Calculated properties

When the surface reaction CH<sub>3</sub>C(C)CHC(CH<sub>3</sub>)CHO(ads) + O(ads) → CH<sub>3</sub>C(C)CHC(CH<sub>3</sub>)CO(ads) + OH(ads) on Ru(0001) is calculated with r2SCAN+rVV10//rev-vdW-DF2 (remark: not checked against measurements), the reaction energy (each species adsorbed separately) is 0.07 eV.
We ran rev-vdW-DF2//r2SCAN+rVV10 on the reaction ZnEt* → Zn* + Et* (further dissociation; following ZnEt2 → ZnEt* + Et*; the grafted Zn is bonded to three Mo of the surface) on bare Mo(110) (1.12 nm² cell) (remark: not checked against measurements) and found that its reaction energy is -0.48 eV and its reaction energy (to the product, at the best site found) is -0.62 eV.